{"formula": "boundary diffusion of Sb in fcc Rh along the Σ11 (113)[1-10] symmetric tilt boundary", "xc": "RPBE", "remark": "the same calculation in r2SCAN missed its lab check", "energy of the substitutional Sb above the most stable state of Sb there [eV]": 0.00, "energy of the pair of substitutional Sb and a vacancy on Rh sites above the most stable state of Sb there [eV]": 0.92}